Compound, Space group, Case, Functional, Remark, Result, observed
Al1 Os2 Ta1, Fm-3m, -, r2SCAN meta-GGA, -, density 16.49 g/cm^3; energy above the lowest-energy combination of other phases -185 meV atom⁻¹; cohesion energy 7.60 eV per atom; electronic DOS g(EF) 0.03 per eV per atom, -
"aluminum-doped 4H-SiC with a doping concentration of 10^19.55 cm⁻³, grown at 1950 °C, an anion share of 1 and a hydrogen pressure of 10^−1 bar", -, -, VASP (PBEsol with hybrid band edges), "hydrogen from H2 or its compound with the anion, whichever gives it the lower chemical potential", log₁₀ of the valence-band hole concentration in cm⁻³ 17.14; EA − EV 0.354 eV; common logarithm of the compensating charge per cubic centimetre 16.51; thermodynamic supersaturation -0.360 eV, -
Mo2 Pb1 S6 Zr1, P63/mcm, -, G0W0 from r2SCAN, -, theoretical Eg^G₀W₀ 0.94 eV, -
(100)-oriented L12 TiNi3 surface, -, NM calculation, DFT (PBE), -, surface energy γ 2.36 J/m^2, -
Cs2PdCl4, P4/mmm, interstitial H, "the study of a defect (r2SCAN+rVV10, against HSE06's band edges)", -, ΔEf of the defect at midgap under optimal growth conditions for its formation 1.50 eV, -
(11-20)-oriented As1 Rh1 Th1 surface, P63/mmc, -, "PET-MAD, on structures that it relaxed and DFT didn't", "on (11−20), nearest to As and Rh", "dissociative adsorption barrier of gas-phase N2 (MLIP, on MLIP-relaxed structures) 1.01 eV; ΔE‡(N2* dissociation, MLIP//MLIP) 1.63 eV; N2 dissociation TS energy from a machine-learning potential on structures it optimized 1.01 eV; N2 dissociation final-state energy EFS (adjacent fragments, ML potential energies and geometries) 0.07 eV", -
holmium oxyfluoride (HoOF), F-43m, -, r2SCAN meta-GGA, -, density 8.70 g/cm^3; energy above the lowest-energy combination of other phases 52 meV atom⁻¹, HoOF (phase not stated): density = 8.4 g/cm³
InGaS3, P-3m1, -, r2SCAN+rVV10, -, average volume per atom 22.3 A^3/atom, -
"GaAs–43% AlAs solid solution with 10^18.4 cm⁻³ Zn doping, grown at 900 °C (anion share 0.55)", -, -, HSE (33% exact exchange) defect energies in mass action, -, log₁₀ of the valence-band hole concentration in cm⁻³ 18.11; thermodynamic supersaturation -0.659 eV, -
V3B5As, P-3m1, -, r2SCAN meta-GGA, -, average volume per atom 9.8 A^3/atom, -
Ac2 Sb1 Te1, I41/amd, -, DFT (PBEsol), -, average volume per atom 36.8 A^3/atom, -
Na1 Ni3 O6, C2/m, -, r2SCAN+U, -, enthalpy of formation -1.04 eV per atom, -
Cd1 Pd1 Te1, F-43m, -, DFT (PBE), -, average volume per atom 23.3 A^3/atom, -
rock-salt YP, Fm-3m, (100) surface, r2SCAN+rVV10, -, surface energy γ 0.97 J/m^2, -
"singly negative NV centre with back-site carbon in zinc-blende SiC subjected to a lattice strain of (−1.1, −2, −2) percent", -, -, PBE spin-spin tensor, -, D 2128 MHz; transverse ZFS E 449 MHz, -
H5 Mg1 Na3, P4/mbm, -, r2SCAN meta-GGA, -, average volume per atom 12.7 A^3/atom, -
Heusler Ni2ZrSn, -, -, DFT (PBE), -, enthalpy of formation -0.50 eV per atom, -
potassium fluorohafnate (K2HfF6), C2/c, -, r2SCAN meta-GGA, -, enthalpy of formation -3.71 eV per atom, -
hexagonal PtPb, -, -, r2SCAN+rVV10, -, net magnetization 0.00 μB/atom, -
Ag1 Ba2 Pt2, Cmce, -, r2SCAN meta-GGA, -, theoretical band gap Eg 0.00 eV, -
"WS2 with 10^20.7 niobium dopant atoms per cubic centimetre, synthesized at 1100 °C with the anion share set to 0.9", -, -, VASP (PBEsol with hybrid band edges), -, log₁₀ of the valence-band hole concentration in cm⁻³ 20.70; thermodynamic supersaturation 0.0956 eV, -
B1 Cl2 N1 Sr1, P-3m1, -, r2SCAN+rVV10, -, average volume per atom 21.1 A^3/atom, -
(001)-oriented K1 Li1 Pt1 surface, P4/nmm, -, r2SCAN+rVV10, -, valence band maximum below the vacuum level 2.81 eV, -
CsRbZnO2, C2/m, -, r2SCAN meta-GGA, -, enthalpy of formation -1.41 eV per atom, -